{"compound": "K2LiMoO3F3", "space_group": "#146", "method": "GGA-PBEsol", "energy of formation [eV per atom]": -2.50}
{"compound": "Co6Mn5Fe", "space_group": "#12", "method": "MACE-MPA-0 (machine-learned potential)", "energy of formation [eV per atom]": 0.03}